{"compound": "RuNi2Cu2", "space_group": "R-3m", "system": "(11-20) surface, 6.4 Å film", "method": "DFT-PBEsol", "WF [eV]": 4.6}
{"compound": "Sn₂GeSi₂C", "space_group": "Cm", "method": "DFT-r2SCAN", "DOS within ~0.4 eV of EF [states/eV per atom]": 0.140}
{"compound": "MgCdZn₂Te₄", "space_group": "Amm2", "system": "Cu substitutional on Zn, 1 in 8", "method": "DFT-HSE06", "computed largest Eg near the Fermi energy [eV]": 1.837, "computed E_gap (HOMO-LUMO) [eV]": 0.000}
{"compound": "HfTaV₂Ge₂", "space_group": "P4mm", "system": "neutral Hf on the vanadium site, 24-atom cell, from the pure elements", "method": "r2SCAN+SOC", "remark": "doubtful: it includes the strain energy of another functional's geometry", "energy of formation [eV]": 0.6}
{"compound": "BiAlTe3", "space_group": "P21/m", "method": "PET-OMat-S (machine-learned potential)", "average volume per atom [Å³ per atom]": 39}
{"compound": "CaPdMnGe₂(100) surface", "space_group": "I4̄m2", "system": "6.2 Å film", "method": "MS0", "DOS within ~0.2 eV of EF [states/eV per atom]": 0.448, "spin polarization near the Fermi level [%]": 21.31, "max. atomic spin moment ms [μ_B]": 3.951}
{"compound": "BaAu₂O₂", "space_group": "I4₁/amd", "system": "neutral Au vacancy defect, 30-atom cell, from the pure elements", "method": "DFT-r2SCAN", "energy of formation [eV]": 0.9}
{"compound": "BSe", "space_group": "R-3m", "system": "sheet, 4 layers", "method": "r2SCAN+D3(BJ)", "optical absorption of the free-standing film at λ = 589 nm [%]": 0.000, "optical absorption of the free-standing film at λ = 193 nm [%]": 49.21}